Computed values

We ran r2SCAN+rVV10 on NdOCl(001)/InSe(0001) (P-6m2) and found that its work of separation is 0.190 J/m², its shortest distance across is 3.48 Å and its interface dipole is 0.0226 eV.
We ran r2SCAN+rVV10 with HSE06 band edges on P-43n Ag3PO4(110) on Fd-3m CoAl2O4(110) and found that its valence offset (film less substrate) is -0.0396 eV and its conduction offset (film less substrate) is -3.36 eV.
When the AlxGa1−xAs (x = 0.1875)–MgS heterointerface, pseudomorphic on Ge(110) is calculated with HSE06+SOC, the hole barrier from the first layer into the second is 2.68 eV, the calculated first layer's gap is 1.54 eV and the calculated second layer's gap is 4.53 eV.
We ran r2SCAN meta-GGA on Ca2Au2Pb in P4/mbm and found that its calculated band gap is 0.00 eV.
When Al(111)/Er(0001) is calculated with r2SCAN+rVV10, the work of separation is 2.68 J/m², the shortest distance across is 2.87 Å and the contact potential is 0.728 eV.
We ran r2SCAN+rVV10 on hexagonal C(0001)/XeF3(010), fit 2 and found that its shortest distance across is 2.75 Å and its interface dipole is -0.835 eV.
When Mg0.8Tb0.2O0.67N0.29 in contact with 4H-SiC is calculated with r2SCAN meta-GGA (remark: a learned potential made the glass), the insulator density is 4.30 g/cm³ and the insulator's optical permittivity is 3.99.
We ran r2SCAN+rVV10 with HSE06 band edges on the Au(100)/BaTe3(001) interface, fit 3 (remark: this method failed a lab check: a barrier's change between two metals on one substrate) and found that its electron barrier is 0.292 eV and its hole barrier is 1.09 eV.
We ran r2SCAN+rVV10 on P213 CoSi(111) on P63/m Ba4Ta2O9(0001) (remark: this method failed a lab check: work of separation) and found that its work of separation is 0.940 J/m².
When the LaS(100)/Sb2S3(100) interface is calculated with r2SCAN+rVV10 with HSE06 band edges (remark: this method failed a lab check: a barrier's change between two metals on one substrate), the electron barrier is 0.553 eV and the hole barrier is 1.23 eV.
When Imm2 SrSi6N8(010) on P21 HfZrO4(001) [ferroelectric hafnia (100)] is calculated with r2SCAN+rVV10, the work of separation is 2.47 J/m², the shortest distance across is 1.66 Å and the interface dipole is 1.22 eV.
When β-MoGe2 is calculated with r2SCAN meta-GGA, the shear modulus is 151 GPa and the Young's modulus is 353 GPa.
We ran r2SCAN+rVV10 on monolayer GaS on Ti2CCl2 and found that its unrelaxed work of separation is 0.232 J/m², its spacing is 3.42 Å, its work function of the contact is 4.54 eV and its change of vacuum level on adding the sheet is 0.0389 eV.
We ran HSE06+SOC on the GaSb–HgxMg1−xSe (x = 0.1875) heterointerface, pseudomorphic on GaSb(110) (remark: this method failed a lab check: barrier for electrons) and found that its electron barrier from the first layer into the second is -0.246 eV.
We ran r2SCAN+rVV10 on I4/mcm CoSn2(101) on P63/mmc Ru(10-11), fit 4 and found that its work of separation is 3.53 J/m², its shortest distance across is 2.55 Å and its contact potential is -0.648 eV.
We ran r2SCAN+rVV10 on AgScO2(0001)/hexagonal MoTe2(0001) and found that its work of separation is 1.10 J/m², its shortest distance across is 2.56 Å and its interface dipole is -0.456 eV.